DFT results

formula & case & functional & remark & lowest one-hop O–O proton transfer barrier, q = +1 [eV] \\
\hline
amorphous tin zinc oxide (Sn:Zn = 1:1 in atomic ratio) with interstitial hydrogen & 7-site average, hydroxyl O surrounded by 1 Sn and 2 Zn & HSE06 & a learned potential made the glass; not checked against measurements & 0.64 \\